At the PBEsol level, randomly distributed substitutional Zr on Rh sites in Rh (space group Fm3̄m) (2.9 per 100 lattice sites) shows a typical Zr–Zr nearest-neighbor distance of 4.19 Å, a typical nearest-neighbor distance from Zr to Rh of 2.67 Å and a typical Rh–Rh nearest-neighbor distance of 2.65 Å.